Simulation summary

crystal  system  functional  remark  result
a-Al2O3/a-InGaZn4O7 interface with a nearby oxygen vacancy  5.0 Å into the amorphous InGaZn4O7 from interface 1, at a site bonded to 1 Ga + 3 Zn  TASK  one site in one model; the glass itself may hold the carrier; includes a wider rearrangement of the stack; a lower structure may be missing; the same calculation in HSE06 missed its lab check  (+2/0) charge transition level above the a-InGaZn4O7 VBM 0.92 eV
interstitial oxygen near the interface between amorphous HfO2 and the underlying amorphous InGaZn4O7  2.8 Å into the amorphous InGaZn4O7 from interface 1, bonded to 1 In + 1 O + 1 Zn at charge +1, bonded to 1 Ga + 3 Zn at charge -2  r2SCAN meta-GGA  one site in one model; the glass itself may hold the carrier; the same calculation in HSE06 missed its lab check  (+1/0) charge transition level above the a-InGaZn4O7 VBM 0.14 eV